crystal; space group; system; method; remark; relative energy taking the R3m atomic ordering with 25% unlike-species pairs as zero [meV atom⁻¹]
gallium aluminum phosphide (GaAlP2); R3m, no. 160; ordering with R3m symmetry, 38% of pairs unlike; MACE-MPA-0 (machine-learned potential); -; 1.122
AsGa2P; R3m, no. 160; ordering with R3m symmetry, 12% of pairs unlike; PBEsol+D3(BJ); doubtful: it includes the strain energy of another functional's geometry; 0.019
Cd2SSe; R3m, no. 160; ordering with R3m symmetry, 50% of pairs unlike; GGA-PBE; -; 0.278
Al2B2GaN5; R3m, no. 160; ordering with R3m symmetry, 0% of pairs unlike; GGA-PBE; doubtful: it includes the strain energy of another functional's geometry; -8.579